At the r2SCAN+U, of the electrons alone, at long wavelengths level, LiCo3O5 (Cm) shows a birefringence δ of 0.428 and a real part of the refractive index of 2.620.

According to r2SCAN, LiCuC4O4 (I-4) has an average volume per atom of 13.6 Å³ per atom.